First-principles data

1. anti-Th3P4-type Pr$_4$Bi$_3$, (100) slab, top layer half a layer of Pr, then Bi and, on the other side, top layer half a layer of Pr, then 2 Bi: r2SCAN+rVV10 mean surface excess energy per unit area 0.93 J/m2, half the trace of the mean surface stress tensor (tensile positive) 0.1 N/m
2. C$_{20}$H$_{14}$O$_2$ (No. 2), S$_\text{O}$ defect, equilibrated with the crystal's decomposition phases: r2SCAN+rVV10 with HSE06 band edges defect formation energy at the valence band maximum (q = +1) -0.37 eV, defect formation energy at the valence band maximum (q = 0) 0.03 eV, defect formation energy at the valence band maximum (q = -1) 3.88 eV
3. La2NiAgZn (P21/m), (001) surface, ending in LaAg over Zn: r²SCAN tensile surface stress τ averaged over in-plane directions 0.5 N/m
4. barium pyroborate (Ba$_2$B$_2$O$_5$) (No. 14), (001) slab, top layer half a layer of O, then BO, B, BaO$_2$, Ba, O, O, Ba, BaO$_2$, B, BO, 2 O and BO, from the bulk band edges: r²SCAN electron affinity χ 0.62 eV
5. scandium tantalate (ScTaO$_4$) (No. 30), Sc$_\text{Ta}$ defect: HSE (+/2+) defect level above the top of the valence band 0.65 eV, (+/2+) defect level below the bottom of the conduction band 4.59 eV, (2−/−) defect level above the top of the valence band 1.36 eV, (2−/−) defect level below the bottom of the conduction band 3.88 eV
6. chalcopyrite GaAlN$_2$, H$_\text{i}$ defect: DD-RSH-CAM (−/+) defect level above the top of the valence band 3.49 eV, (−/+) defect level below the bottom of the conduction band 1.38 eV
7. Cd$_3$TeS$_2$ (No. 43), F$_\text{S}$ defect, 8a (0, 0, 0.64), allowed μ$_i$ giving the lowest defect ΔH$_f$: r2SCAN+rVV10 with HSE06 band edges formation energy with the Fermi level at midgap 0.59 eV
8. Yb-Rh-Sn compound YbRhSn (No. 189), (11$\bar{2}$1) slab, top layer RhSn, then Yb: r²SCAN electron work function 4.05 eV
9. aluminum trifluoride (AlF$_3$) (No. 221), (110) slab, top layer half a layer of F, then AlF: r²SCAN outward displacement of the outermost F atoms relative to the slab centre 0.21 Å
10. titanite-type CaAlSiO$_4$F, P$_\text{Si}$ defect: r2SCAN with HSE06 band edges emission FWHM at 300 K for hole capture in charge state 0 1.20 eV
11. Li3TiF6 (C2/c), (110) surface, ending in 3 F (out of 4 F) over 2 F, from the bulk band edges: r2SCAN+U electron affinity χ 2.71 eV
12. barium lanthanum tantalum oxide (Ba$_2$LaTaO$_6$) (No. 14), K$_\text{Ba}$ defect: r2SCAN with HSE06 band edges emission linewidth at 300 K for electron capture by the 0 charge state 0.73 eV